Simulation summary

Crystal & Space group & Case & Theory & Remark & Result \\
\hline
reaction Al(Cp)* → Al* + (Cp)* on Al/Ru-terminated RuAl(110) & - & - & RPBE//rev-vdW-DF2 & an adsorbate's ring lies on the surface, and has nearly left its metal & barrier height from the adsorbed reactant to the transition state 0.28 eV \\
ordered Hf$_{0.5}$Zr$_{0.5}$O$_2$ & Pc, no. 7 & Ta-Ga pair (Ta$_{Hf}$–Ga$_{Hf}$), polar orthorhombic phase, Hf and Zr in alternate (001) planes, charge -1, spin 1/2, about C1 symmetry, nucleus: Hf with 7 O at 2.04 to 2.26 Å, 3.77 Å from the atom with the most spin & PBEsol on HSE06 geometries & - & spin density integrated over the atom's Voronoi cell 0.007 electrons \\
gaseous Cu(acac)(PMe3) & - & name: (acetylacetonato)(trimethylphosphine)copper & ωB97M-V//ωB97X-D3(BJ) & - & contribution of copper 3d atomic orbitals to the molecular orbital that loses an electron on vertical ionization 54 %; contribution of oxygen 2p atomic orbitals to the molecular orbital that loses an electron on vertical ionization 34 %; contribution of carbon 2p atomic orbitals to the molecular orbital that loses an electron on vertical ionization 7 %; root-mean-square orbital radius r$_{rms}$ of the electron removed by vertical ionization 1.7 Å \\
amorphous SiO$_2$ with a surface OH density of 4.1 nm⁻² & - & reaction O-H* + O-Zr(OH)3* → (O)2Zr(OH)2* + H2O (condensation; following O-H* + ZrCl4 → O-ZrCl3* + HCl and then O-ZrCl3* + H2O → O-ZrCl2(OH)* + HCl and then O-ZrCl2(OH)* + H2O → O-ZrCl(OH)2* + HCl and then O-ZrCl(OH)2* + H2O → O-Zr(OH)3* + HCl; the grafted Zr is bonded to one O and one OH of the surface), A$_{cell}$ = 1.45 nm² & r2SCAN+rVV10 & one patch of a glass that a learned potential made & ε$_{HOMO}$ of the starting slab relative to the vacuum level -7.45 eV; lowest unoccupied eigenvalue of the slab prior to the step (E$_{vac}$ = 0) -1.71 eV; Δμ$_⊥$ per cell (TS minus unreacted surface, positive toward vacuum) 0.07 e Å \\
supported Al_2 cluster on NH$_2$- and NH-covered β-Si$_3$N$_4$(10$\bar{1}$0) (4.5 and 4.5 per nm², respectively) & - & most stable structure that is 3D or stands on the surface & r2SCAN+rVV10 & may include a change of the surface itself; an atom lies within the surface & minimum Al–Al distance within the cluster 2.54 Å; shortest distance to a surface N atom 2.10 Å; total Bader charge of the cluster 0.31 e; Hirshfeld net spin population N↑ − N↓ of the cluster 0.0 μB; E$_{adh}$, frozen free-cluster reference (positive = bound) 1.67 eV \\
Rh(acac)(cod) adsorbed on Rh(100) & - & acac: acetylacetonate, cod: 1,5-cyclooctadiene & rev-vdW-DF2 & some starts fell apart, so it may be short-lived & longest C-O bond length in the adsorbate 1.37 Å; longest Rh-C bond length in the adsorbate 2.19 Å; intramolecular C–H bond length of the adsorbed species 1.16 Å \\
amorphous In-Ga oxide (In:Ga = 1:2) & - & O atom (bonded to 1 In and 2 Ga; to 2 In and 2 Ga without the defect; 3.73 Å from the defect) at an O vacancy (charge +2; the missing O was bonded to 3 In and 1 Ga; nearest metals In at 2.3 Å, In at 2.3 Å, Ga at 2.5 Å, In at 2.9 Å and Ga at 3.6 Å) & LAK on r2SCAN geometries & such values missed their lab check; a learned potential made the glass; includes a lasting rearrangement of the glass & ¹⁷O NMR quadrupolar coupling parameter C_Q 5.54 MHz \\
bare GaN(10-10) & - & surface Ga atom (bonded to 3 N, and to C of the adsorbate; 0.1 Å above the adsorbate-free surface's top heavy atom) beside intact adsorbed Pt(MeCp)Me3, coverage 1.01 per nm² & r2SCAN ΔSCF on r2SCAN+rVV10 geometries & its lab check passed, but had no case like this; partly dissociated, with a bond stretched by over 18%; at best metastable, as a reacted form is lower & Ga 2p3/2 relative binding energy (substrate line set to zero) -0.19 eV; ΔBE_initial(Ga 2p3/2) vs. substrate peak -0.10 eV; final-state (screening) contribution to the Ga 2p3/2 binding energy shift from the substrate line -0.09 eV \\